1. gaseous CrBr4, name: chromium tetrabromide: r²SCAN-D4//ωB97X-D3(BJ) (remark: not checked against measurements; a ground state's spin is unsure) AIE 9.30 eV
2. gaseous W(PF3)2, name: bis(trifluorophosphine)tungsten: ωB97M-V//ωB97X-D3(BJ) (remark: not checked against measurements; a ground state's spin is unsure) AIE 7.01 eV
3. gaseous ZnEt(nPr), name: ethyl(propyl)zinc: B2GP-PLYP-D3(BJ)//ωB97X-D3(BJ) (remark: not checked against measurements) AIE 8.02 eV
4. gaseous AlBr2(thf), name: dibromo(tetrahydrofuran)aluminium: ωB97M-V//ωB97X-D3(BJ) (remark: not checked against measurements) AIE 5.50 eV
5. gaseous NbF, name: niobium monofluoride: r²SCAN-D4//ωB97X-D3(BJ) (remark: not checked against measurements) AIE 7.41 eV, vertical EA 0.68 eV
6. gaseous Ir(CO)(PH3), name: carbonyl(phosphine)iridium: ωB97M-V//ωB97X-D3(BJ) (remark: not checked against measurements; includes a large, rough spin-orbit shift) AIE 7.69 eV
7. gaseous Ru(Me-amd)(CO)2, name: dicarbonyl(N,N'-dimethylacetamidinato)ruthenium: PBE0-D3(BJ)//ωB97X-D3(BJ) (remark: not checked against measurements; a ground state's spin is unsure) AIE 7.07 eV
8. gaseous GaMe2(NHMe), name: dimethyl(methylamido)gallium: ωB97M-V//ωB97X-D3(BJ) (remark: not checked against measurements) AIE 7.87 eV
9. gaseous AlCl3(PH3), name: trichloro(phosphine)aluminium: ωB97M-V//ωB97X-D3(BJ) (remark: not checked against measurements; DFT may falsely share the charge between the ion's pieces) adiabatic ionization energy (AIE) with the cation as a loose complex of fragments 9.92 eV
10. gaseous AlMe2Br, name: bromodimethylaluminium: r²SCAN-D4//ωB97X-D3(BJ) AIE 9.16 eV
11. gaseous GeH(CO), name: carbonylhydridogermanium: ωB97M-V//ωB97X-D3(BJ) (remark: not checked against measurements) AIE 7.59 eV
12. gaseous Ir(SMe2), name: (dimethyl sulfide)iridium: ωB97M-V//ωB97X-D3(BJ) (remark: not checked against measurements) AIE 6.71 eV
13. gaseous AlH2(NMe2), name: (dimethylamido)dihydridoaluminium: r²SCAN-D4//ωB97X-D3(BJ) (remark: not checked against measurements) AIE 7.95 eV
14. gaseous CH2OCHO: ωB97M-V//ωB97X-D3(BJ) (remark: not checked against measurements) AIE 7.76 eV
15. gaseous YCl(NCO), name: chloro(isocyanato)yttrium: ωB97M-V//ωB97X-D3(BJ) (remark: not checked against measurements) AIE 6.43 eV
16. gaseous InH(NH2), name: amidohydridoindium: CCSD(T)//ωB97X-D3(BJ) (remark: not checked against measurements; a structure keeps a stray imaginary mode) AIE 6.65 eV, adiabatic electron affinity 1.57 eV, vertical electron detachment energy of the anion 1.84 eV
17. gaseous NbO2, name: niobium dioxide: B2GP-PLYP-D3(BJ)//ωB97X-D3(BJ) (remark: this method's mean absolute error is over its lab check's limit) AIE 7.74 eV
18. gaseous PF3, name: phosphorus trifluoride: PBE0-D3(BJ)//ωB97X-D3(BJ) (remark: not checked against measurements) AIE 11.18 eV
19. gaseous NiCl, name: nickel monochloride: B2GP-PLYP-D3(BJ)//ωB97X-D3(BJ) (remark: not checked against measurements; spin-contaminated; an electronic state is unsure) AIE 8.70 eV
20. gaseous CrI3, name: chromium triiodide: B2GP-PLYP-D3(BJ)//ωB97X-D3(BJ) (remark: not checked against measurements; spin-contaminated) adiabatic ionization energy (rearranged cation) 9.10 eV, adiabatic electron affinity 3.79 eV
21. gaseous nBuSH, name: 1-butanethiol: r²SCAN-D4//ωB97X-D3(BJ) AIE 8.63 eV
22. gaseous IrOBr4, name: tetrabromooxoiridium: ωB97M-V//ωB97X-D3(BJ) (remark: not checked against measurements) adiabatic ionization energy (rearranged cation) 9.17 eV, vertical EA 4.03 eV, adiabatic electron affinity 4.61 eV, vertical electron detachment energy of the anion 5.01 eV
23. gaseous Ti(tBu)Cl3, name: (tert-butyl)trichlorotitanium: r²SCAN-D4//ωB97X-D3(BJ) (remark: not checked against measurements; the ion is at best metastable) AIE 8.15 eV
24. gaseous CH2Ph, name: benzyl radical: r²SCAN-D4//ωB97X-D3(BJ) AIE 7.35 eV